DFT results

compound; case; functional; remark; log10 of the uptake rate on W(110) over that on SiO2 (150 °C); log10 of the uptake rate on W(110) over that on SiO2 (250 °C); log10 of the uptake rate on W(110) over that on SiO2 (350 °C)
bare W(110) versus amorphous SiO2 with 4.1 OH per nm²; "initial uptake of HfCl4 after the inhibitor isopropanol (100 Pa; a layer with a one-molecule gap in each cell wherever it stays), precursor at 10 Pa"; transition-state theory on r2SCAN+rVV10 (no better than guessing on published processes); "this method missed its lab check on sticking probabilities; first steps on ideal surfaces, not a film's selectivity; one patch of a glass that a learned potential made; the slab has a lower form; this approach missed its lab check on selectivity; uptake on SiO2 is rough; uptake on W(110) is rough"; 0.0; 0.0; 0.0